DFT results

| Compound | Case | Method | Remark | Result |
|---|---|---|---|---|
| bare (0001)-oriented cobalt surface | surface Co atom (bonded to 9 Co, and to C of the adsorbate; level with the adsorbate-free surface's top heavy atom; one of 2 alike) beside intact adsorbed Mo(C6H6)2, areal coverage of 1.19 per square nanometer | RPBE ΔSCF on r2SCAN+rVV10 geometries | its lab check passed, but had no case like this; partly dissociated, with a bond stretched by over 18%; about the mean of a spin-split line | Co 2p3/2 binding energy shift relative to the substrate peak -0.16 eV |
| clean NiSi(010) (Pnma setting, b the shortest axis) | Co atom (bonded to 5 C and Co) of intact adsorbed dicobalt hexacarbonyl tert-butylacetylene, areal coverage of 0.44 per square nanometer | RPBE ΔSCF on r2SCAN+rVV10 geometries | not checked against measurements; the thin slab distorts; the surface is metastable, as it has a lower form; partly dissociated, with a bond stretched by over 18%; a bond of the surface opens; less sure for a transition metal in a compound | core-level Co 2p3/2 binding-energy shift (relative to Co bonded to 5 C and Co in gaseous CCTBA, after adding the adsorbate-free surface's work function) -2.80 eV |
| hydroxylated α-cristobalite SiO$_{2}$(101) (single silanols, 4.9 OH/nm²) | Co atom (in CHCoO2; bonded to 2 O and C, and to 2 O of the surface) of the adsorbed product of the step O-Co(C5H5)* + HCOOH → O-Co(O2CH)* + CpH (earlier: CoCp2 binds at O-H and loses Cp as CpH), areal coverage of 0.61 per square nanometer | r2SCAN ΔSCF on r2SCAN+rVV10 geometries | not checked against measurements; the product may have lower forms; less sure, as electrons probably drifted into a level that the hole pulls down; about the mean of a spin-split line; functionals disagree widely; less sure for a transition metal in a compound | ΔE$_{B}$(Co 2p3/2) w.r.t. Co bonded to 7 C in gas-phase CpCo(CO)2 1.26 eV; final-state (screening) part of the Co 2p3/2 shift (relative to Co bonded to 7 C in gaseous CoCp(CO)2) 1.02 eV |
| HfO$_{2}$($\bar{1}$11) (monoclinic, fluorinated, F coverage 18.3 nm⁻²) | Co atom (bonded to 5 C and Co; one of 2 alike) of intact adsorbed dicobalt hexacarbonyl tert-butylacetylene, areal coverage of 0.76 per square nanometer | HSE06 ΔSCF on r2SCAN+rVV10 geometries | not checked against measurements; the surface is metastable, as it has a lower form; a bond of the surface opens; less sure, as electrons probably drifted into a level that the hole pulls down; less sure for a transition metal in a compound | core-level Co 2p3/2 binding-energy shift (relative to Co bonded to 5 C and Co in gaseous CCTBA) 0.05 eV |